Calculated properties

According to DFT (r2SCAN), AmI₃O₉ in No. 14 has a density of states effective mass for electrons of 12 mₑ, a N_c at 300 K of 9.9e+20 cm^-3, a ΔE to next CB (same spin) of 0.00 eV, a ΔE from CBM to opposite-spin CBM of 1.54 eV, a hole effective mass of 47 mₑ and a density of states effective mass of holes of 11 mₑ.